Calculated properties

cubic tetracobalt nitride (Co4N) [P-43m, #215] was studied in PET-OMat-S (machine-learned potential), where its energy of formation equals 0.3 eV/atom.

monoclinic Pt3Cd3Sn2 [Pm, #6] was studied in DFT-PBEsol, where its energy of formation equals -0.3 eV/atom.

Within SevenNet-0 (machine-learned potential), rhombohedral Ba2OTe [R-3m, #166] is found to have an energy of formation of -2.0 eV/atom.

Measurements on Ge3N4 (phase not stated) find a formation enthalpy of -65.3 kJ/mol (298 K). gamma-germanium(IV) nitride was studied in DFT-PBEsol, where its energy of formation equals -0.1 eV/atom.

Within DFT-PBEsol, trigonal In2AlP2As [P3m1, #156] (remark: doubtful: it includes the strain energy of another functional's geometry) is found to have an energy of formation of -0.3 eV/atom.

Within DFT-PBEsol, rhombohedral BeGeP2 [R3m, #160] is found to have an energy of formation of -0.2 eV/atom.

Within DFT-PBEsol, monoclinic ordered Sc0.5In0.5N [Pm, #6] is found to have an energy of formation of -1.0 eV/atom.

Within DFT-r2SCAN, trigonal CSi11 [P3m1, #156] is found to have an energy of formation of 0.2 eV/atom.

trigonal Bi2InN3 [P-3m1, #164] was studied in PET-OMat-S (machine-learned potential), where its energy of formation equals 0.6 eV/atom.

hexagonal NbSiC2 [P63mc, #186] was studied in PET-MAD-S 1.6 (machine-learned potential), where its energy of formation equals 0.0 eV/atom.

As measured, MgSe (phase not stated) has a formation enthalpy of -65.2 kcal/mol (298 K). Within DFT-r2SCAN, wurtzite magnesium selenide [P63mc, #186] is found to have an energy of formation of -1.5 eV/atom.

cubic Li2AgSbBr6 [Fm-3m, #225] was studied in LAK (remark: doubtful: it includes the strain energy of another functional's geometry), where its energy of formation equals -0.9 eV/atom.

Within SCAN, TiVO4 [I-4m2] (started as Imm2) (remark: doubtful: it includes the strain energy of another functional's geometry) is found to have an energy of formation of -3.0 eV/atom.

Within SevenNet-l3i5 (machine-learned potential), a sheet of TiTe2 is found to have an energy of formation of -0.7 eV/atom.

monoclinic ordered AlP0.75As0.25 [Pm, #6] was studied in PET-MAD-S 1.6+D3(BJ) (machine-learned potential), where its energy of formation equals -0.7 eV/atom.

Within RPBE, orthorhombic BiTaN2Cl2 [Cmmm, #65] is found to have an energy of formation of -0.3 eV/atom.